Calculated properties

polar orthorhombic (Pca21) HfO2 with Tb on 6.25% of the cation sites and compensating vacancies on 1.56% of the O sites, stress-free, one quasi-random Hf30Tb2O63 cell, uniform polarization reversal through the tetragonal structure by DFT-LDA (remark: the same calculation in r2SCAN+rVV10 missed its lab check; the tetragonal structure is distorted; real films switch at far lower fields) -> E_c (intrinsic, max. path slope, forward) 15.4 MV/cm, intrinsic E_c from the steepest slope of the path (backward) 11.7 MV/cm
In-Ga-Zn oxide (amorphous, 4:1:1 metal atomic ratio), Ga atom (bonded to 4 O; 3.37 Å from the defect) at an O vacancy (charge 0; the missing O was bonded to 4 In; nearest metals In at 2.0 Å, In at 2.1 Å, In at 2.5 Å, In at 2.7 Å and Ga at 3.4 Å) by LAK on r²SCAN geometries (remark: such values missed their lab check; a learned potential made the glass) -> ⁷¹Ga NMR quadrupolar coupling parameter C_Q 12.1 MHz
Ge(111), with one H on each top Ge atom, etch step (*Ge)SiF3 + HCl(g) → *GeH + SiClF3(g) (HCl breaking the last Si-Ge back bond), 1.25 nm² cell by r²SCAN+rVV10 -> Si-Cl distance at the transition state (a bond that the reaction forms) 2.57 Å, Ge-H distance at the transition state (a bond that the reaction forms) 1.91 Å, scissile Cl–H bond length in the transition structure 1.71 angstrom, scissile Si–Ge bond length in the transition structure 2.69 angstrom, lower bound for the imaginary wavenumber at the transition state 721 cm^-1
Si3Ge (P-4m2) with Sb on 1.04% of the Si sites (3.8×10²⁰ cm⁻³), ordered alloy, periodic array of neutral dopants, site beside 2 Si and 2 Ge, at the undoped r2SCAN lattice, site symmetry mm2, no spin-orbit coupling by r2SCAN meta-GGA (remark: the same calculation in HSE06 missed its lab check; another form is close in energy, and other methods may prefer it) -> optical effective mass for E ∥ c (pure host, rigid bands, equal electron count) 0.362 mₑ, basal-plane (⊥ c) electron conductivity mass of the pristine host under equivalent rigid-band n-type doping 0.479 mₑ
Mg/Ir(100), single adatom at a close-packed step by transition-state theory on r²SCAN+rVV10 (remark: this method missed its lab check on barriers) -> Γ_hop per path for step descent at 25 °C 1.8e-05 s⁻¹, Γ_hop per path for step descent at 100 °C 0.059 s⁻¹, Γ_hop per path for step descent at 250 °C 610 s⁻¹, Γ_hop per path for step descent at 400 °C 100000 s⁻¹
a-HfO2/a-In2O3 stack, Hf atom (bonded to 6 O at 1.94 to 2.45 Å and 1 S at 2.74 Å; bonded to the added S; 3.4 Å into the amorphous HfO2 from the interface) at an O vacancy with added S (charge +2; 2.6 Å into the amorphous HfO2 from the interface) in a stack by r²SCAN ΔSCF on HSE06 geometries (remark: atoms' shifts narrowly missed their lab check; one small model of the interface; includes a wider rearrangement of the stack; the frozen core made Hf's shifts 21% too large in test molecules) -> Hf 4f XPS peak shift toward higher binding energy from the average position inside the amorphous HfO2 before the defect is introduced -0.33 eV
methyl-terminated OSG (SiCOH) with Me/Si ≈ 0.33 (Si30C10O55H30 cell), reaction Si-O + HBr → Si-Br + H-O of one molecule with one Si-O bond, for one representative 1.63 Å Si–O bond, attacked Si coordinated by 3 O and 1 C, leaving O by 2 Si, Si–O–Si angle 144° by r²SCAN+rVV10 (remark: this method missed its lab check on reaction energies; the glass is a bond-switching model; the attacked bond doesn't fully break) -> reaction energy relative to the gas-phase molecule and the pristine glass (negative = exothermic) 1.10 eV
bilayer of GaSe-type Ga2SSe (S-Ga-Ga-Se from the bottom) on SnS2 with its upper layer shifted 5/12 of the cell's long diagonal from AbC CaaC stacking, labels start at the bottom plane, anions in upper case, common lattice imposed by strain, AbC AbbA falls at 1/3 by r²SCAN+rVV10 (remark: not checked against measurements) -> energy relative to AbC AbbA stacking 8.68 meV per unit cell, interlayer separation measured between the facing planes of atoms 3.176 angstrom, electrostatic potential jump from the vacuum below to the vacuum above 241.6 mV
amorphous In-Ga-Zn oxide (In:Ga:Zn = 10:1:1), In atom (bonded to 6 O at 2.13 to 2.30 Å), defect-free, quenched sample 7 by LAK on r²SCAN geometries (remark: such values missed their lab check, which had only other elements; a learned potential made the glass) -> ¹¹⁵In C_Q 208 MHz
NiSi (Pnma), interstitial Cd diffusion, lattice parameters b < a < c by PBEsol on r²SCAN geometries (remark: not checked against measurements) -> E_m along [010] 2.22 eV, E_m (3D) 2.58 eV, highest saddle-point energy along the Cd diffusion path relative to bulk Cd 5.69 eV
combined attack of H3PO4 and H3O⁺ on a Si(CH3)3-NHSiH3 cluster representing SiCN with Si–N bond rupture in aqueous medium, direct mechanism with no adduct intermediate, 3 additional explicit waters, preformed etchant complex at 1 mol/L by ωB97M-V/SMD//B3LYP-D4 (remark: this method missed its lab check) -> ΔE_elec of the reactant complex vs. separated reactants -79.4 kJ mol⁻¹, electronic energy of the transition state relative to the separated reactants, Si-O forms, Si-N breaks and H transfer -50.9 kJ mol⁻¹, electronic energy of the product complex relative to the isolated reactants -128.5 kJ mol⁻¹
amorphous In-Zn oxide (In:Zn = 1:1), O atom (bonded to 3 In; 3.25 Å from the defect) at interstitial H (charge -1; as H on metal; nearest metals Zn at 1.6 Å, Zn at 1.6 Å, In at 2.9 Å, In at 2.9 Å and In at 3.2 Å) by LAK on r²SCAN geometries (remark: such values missed their lab check; a learned potential made the glass; usually not the lowest form at this charge; includes a lasting rearrangement of the glass) -> ¹⁷O C_Q 5.06 MHz
InGaZnO4 in the amorphous state, reaction Zn-O + H2S → Zn-SH + H-O of one molecule with one Zn-O bond, at one 1.97 Å bond picked for a low transition state and for a low product, with the attacked Zn bonded to 4 O, and the leaving O to 2 Zn and 2 In at angles of 84°, 113° and 166° to the bond by r²SCAN on r²SCAN+rVV10 geometries (remark: barely checked against measurements; a learned potential made the glass; other bonds change too; probably about 0.2 eV too low, to judge by coupled cluster on molecules; the search is unsure in glasses with a metal; the attacked bond doesn't fully break) -> E(TS) − E(free molecule) − E(empty glass) 1.64 eV
one Cu adatom on 0.25 ML O/Pt(111) by RPBE (remark: not checked against measurements; the added element's arrangement is assumed) -> activation energy for adatom hopping along the easiest direction 0.260 eV
reaction Ru(acac)2(CO)2* → Ru(CH3C(O)CC(CH3)O)(acac)(CO)2* + H* on Al-terminated RuAl(100) precovered with 4.3 C2H5 per nm², 1.61 nm² cell, acac: acetylacetonate by harmonic transition-state theory on rev-vdW-DF2 (remark: this method missed its lab check on clean surfaces' barriers; may be too fast, as any rise to the separated fragments isn't counted) -> log10 of the forward rate constant in s⁻¹ at 200 °C 9.9, log10 of the forward rate constant in s⁻¹ at 300 °C 10.5, log10 of the forward rate constant in s⁻¹ at 400 °C 10.9
monoclinic Ga2O3, Mo on the Ga site, at the Ga site with 6 O neighbors (average distance 2.00 Å), spin moment 1 μB in the +2 charge state and 2 μB in the +1 charge state by HISS (remark: such values missed their lab check) -> vertical transition energy for radiative electron capture, initial charge state +2 1.87 eV, vertical absorption energy for exciting an electron from the defect at charge +1 to the conduction band 4.10 eV
Si-CH3-capped amorphous SiO2 with 4.1 groups per nm², one impact of a neutral 25 eV Xe atom, normal impact, aimed 0.1 Å from the top Si atom, perpendicular distances of the path 1.28 Å to H 1.7 Å above the top and 1.40 Å to C 0.8 Å above the top, slab temperature 0 K, depth zero at the host's highest atom, positive into the slab, negative above by r²SCAN molecular dynamics (remark: one trajectory, not a mean; a learned potential made the glass) -> projectile depth d(t = 1.3 fs) -4.80 angstrom, projectile depth d(t = 11.8 fs) -4.16 angstrom, projectile depth d(t = 22.3 fs) -3.53 angstrom, projectile depth d(t = 32.8 fs) -2.90 angstrom, projectile depth d(t = 44.8 fs) -2.23 angstrom, projectile depth d(t = 56.8 fs) -1.61 angstrom
dissociation of adsorbed MoO(OH)Br2 into MoO2Br2* and H* on Si-terminated Mo5Si3(110) by harmonic transition-state theory on RPBE//rev-vdW-DF2 (remark: the barrier may be too low, as DFT didn't follow the whole path) -> log10 of the forward rate constant in s⁻¹ at 200 °C 0.2, log10 of the forward rate constant in s⁻¹ at 300 °C 2.4, log10 of the forward rate constant in s⁻¹ at 400 °C 4.0, log10 of the reverse rate constant in s⁻¹ at 300 °C, per site at unit coverages 5.4
cubic Sc2O3 (Ia-3), N on O's site, net spin 1 μB at charge +2 and 0 μB at charge +1 by HSE06 hybrid DFT (remark: such values missed their lab check) -> relaxation energy in charge state +2, from the equilibrium geometry of charge state +1 1.35 eV, S (q = +2, from the q = +1 geometry) 22, energy of the effective phonon mode at charge +2, 1D configuration coordinate for the +2/+1 transition 58 meV, relaxation energy in charge state +1, from the equilibrium geometry of charge state +2 1.32 eV, S (q = +1, from the q = +2 geometry) 23, energy of the effective phonon mode at charge +1, 1D configuration coordinate for the +2/+1 transition 53 meV
single Mn adatom at a square-microfacet (A-type) step on the Mg(0001) surface by RPBE (remark: the same calculation in r2SCAN+rVV10 missed its lab check on metal adatoms; the adatom is metastable, as it's lower once it enters or rearranges the surface) -> ΔE_ads at the bottom of the step, from the free atom (negative for exothermic adsorption) -1.965 eV
2H-AlN, defect pair of Hf on the Al site and Sc on the Al site, charge -1, spin 1, about Cs symmetry, nucleus: Sc with 4 N at 2.09 to 2.15 Å, part of the defect, 2.79 Å from the atom with the most spin by HSE06 hybrid DFT -> site spin magnetisation (Voronoi-cell integration) 0.554 electrons, local s-channel spin population (PAW-sphere projection) 0.010 electrons, p contribution to the site's PAW-sphere spin magnetisation 0.043 electrons, atomic d spin population ρ_d (PAW sphere) 0.402 electrons
aqueous cleavage of the Ti-N bond of Ti(NH2)3-NHTi(NH2)3 (a cluster model of a nitrogen-rich nitride of Ti) by water, 3 extra explicit H2O, pure water, hydrolysis reaction by ωB97M-V/SMD//B3LYP-D4 (remark: this method missed its lab check; the change with temperature is unreliable; the metal has fewer neighbors than in many solids, so may react far more easily than its film; the metal may hold too few waters; ωB97M-V's barriers on metals are below measured ones; forms with a further bridge, which can be much lower, were left out) -> Gibbs free energy barrier at 80 °C (largest rise from the reactants or any preceding minimum) 30.2 kJ mol⁻¹, common logarithm of the transition-state theory (TST) rate per bond per second in pure water at 80 °C 8.4, Gibbs free energy barrier at 160 °C (largest rise from the reactants or any preceding minimum) 30.9 kJ mol⁻¹
insertion channel of the gas-phase SiF2 + Nb(CH3)3Cl2 reaction leading to Nb(SiF2CH3)(CH3)2Cl2 by CCSD(T)//ωB97X-D3(BJ) (remark: the same calculation in ωB97M-V missed its lab check on transition metals' reaction enthalpies) -> ΔH_rxn at 298 K -162.1 kJ mol⁻¹
wurtzite GaN (P6_3mc), defect pair of Be on the Ga site and Be on the Ga site, charge -1, spin 1/2, about Cs symmetry, nucleus: N with 1 Be at 1.77 Å and 2 Ga at 1.94 Å, with the most spin by HSE06 hybrid DFT -> p contribution to the site's PAW-sphere spin magnetisation 0.524 electrons